Calculations on (HCl)(C6HO2Cl3) (P1) with r²SCAN+D4 yield a net magnetic moment of 0.00 μB/atom.
With HSE06, we obtain for NaLaGe (Pnma, #62) a net magnetic moment of 0.00 μB/atom.